DFT results

When Zn4CaSi3 (P4/mmm, tetragonal) is calculated with HSE06, the elastic constant C33 is 132.3 GPa, the elastic constant C44 is 56.18 GPa and the Poisson's ratio (Hill average) is 0.264. We ran r²SCAN on Bi2GaZr6 (P-62m, hexagonal) and found that its elastic constant C33 is 142.9 GPa, its elastic constant C44 is 63.64 GPa, its Poisson's ratio (Hill average) is 0.281, its longitudinal speed of sound in a polycrystal is 4.654 km/s, its transverse speed of sound in a polycrystal is 2.567 km/s and its elastic Debye temperature is 300.1 K. When Al5Rh4Nb (P4/mmm, tetragonal) is calculated with PBEsol, the elastic constant C33 is 278.5 GPa, the elastic constant C44 is 124.7 GPa, the Poisson's ratio (Hill average) is 0.276, the longitudinal speed of sound in a polycrystal is 6.579 km/s, the transverse speed of sound in a polycrystal is 3.661 km/s and the elastic Debye temperature is 506.3 K. When SnGa2Co2 (P-3m1, trigonal) is calculated with HSE06, the elastic constant C33 is 299.0 GPa, the elastic constant C44 is 51.57 GPa and the Poisson's ratio (Hill average) is 0.312.